RPBE on r2SCAN geometries gives Si diffusing by the vacancy mechanism in TiB<sub>2</sub> (space group P6/mmm) (on the Ti sublattice, in a pair with one Ti vacancy) (remark: not checked against measurements; an upper bound; activation energies built on it missed their lab check) a migration energy in the (001) plane of 4.57 eV, an upper bound on the 3D migration barrier of 8.53 eV and an E<sub>saddle</sub>,max (solute hops) − E<sub>min</sub> (solute–vacancy pair) of 0.19 eV. r2SCAN gives Cu migration by the vacancy mechanism in HfC (space group Fm-3m) (on Hf's site, paired with a vacancy of Hf) (remark: not checked against measurements; a lower path may be missing; activation energies built on it missed their lab check) a migration barrier in all three dimensions of 4.78 eV and an E<sub>saddle</sub>,max (solute hops) − E<sub>min</sub> (solute–vacancy pair) of 3.92 eV.